Compound & Symmetry & Case & Functional & Calculated energy band gap [eV] & measured \\
\hline
cadmium sulphide & P6$_{3}$mc & at p = 12 GPa & HSEsol & 2.44 & CdS (phase not stated) at ambient pressure: band gap = 2.4 eV (bulk macrocrystals) \\
anti-Ruddlesden-Popper Ca$_{4}$Sb$_{2}$O & I4/mmm & - & DFT-PBE & 0.95 & - \\
ZnBi$_{2}$O$_{6}$ & P4$_{2}$/mnm & - & revTPSS & 0.00 & optical gap = 1.7 eV (diffuse reflectance) \\
TiMoSe$_{2}$S$_{2}$ & P$\bar{6}$m2 & - & rev-vdW-DF2 & 0.00 & - \\